## ordered Ta0.5Nb0.5Mo2 in F-43m, No. 216
LDA (VWN) results
theoretical energy band gap: 0.00 eV

## Ag1 Cu1 Ni4 Sn2 in R-3m, No. 166, uniaxial strain ε = +2.25% along [0001]
AM05 results
electronic density of states near the Fermi level (within about 0.2 eV): 0.524 states/eV per atom

## Ti3Nb2CN4 in R3m
PET-OMAD-S (machine-learned potential) results
volume: 9.9 Å^3/atom

## Al1 Ir2 Ti1 in P4/mmm, No. 123
DFT (PBE) results
elastic Debye temperature θD: 388.2 K

## Cd1 La2 Si1 in Amm2, No. 38
DFT (PBE) results
length of lattice vector a: 4.363 Å
lattice constant b: 4.521 Å
unit-cell parameter c: 11.68 Å
density: 6.031 g/cm3
mean nearest-neighbour (NN) spacing: 2.988 Å

## SnPtS4 in P3m1, +1.6% biaxial strain in the (0001) plane, other dimensions held
PBE+D3(BJ) results
average electron effective mass: 0.55 m_e

## Mn1 S1 in Cmc21, No. 36, using the MnSe cell parameters
DFT (PBEsol) results
magnetization M: 0.00 Bohr magnetons per atom

## As1 Nb1 in I41md, No. 109
DFT (PBEsol) results
frequency of the lowest Γ-point optical mode (negative values denote imaginary frequencies): 150.2 cm⁻¹

## ordered W0.5Mo0.5Si2 in C2/m, No. 12
LDA (VWN) results
electronic density of states near the Fermi level (within about 0.2 eV): 0.086 states/eV per atom

## Ge2 N4 Si1 in Cc, No. 9, uniaxial strain ε = -1% along [010]
DFT (PBEsol) results
remark: without LO-TO splitting
highest optical phonon frequency at Γ: 891 cm⁻¹

## Ag1 Cu2 in P-3m1, No. 164
r2SCAN meta-GGA results
ΔHf: 0.13 eV per atom

## Cs4H4Se3SO16 in P1, +4.5% shear strain between [100] and [010]
DFT (PBEsol) results
mean nearest-neighbour (NN) spacing: 1.619 Å
shortest S nearest-neighbour distance: 1.449 Å
maximum first-shell bond length around sulfur: 1.580 Å